Computed values

| compound | space group | case | method | remark | WF [eV] |
|---|---|---|---|---|---|
| LaCu3Ge2 | P63/mmc | (10-10) surface, 3.5 Å film | HSE06 hybrid DFT | doubtful | 3.78 |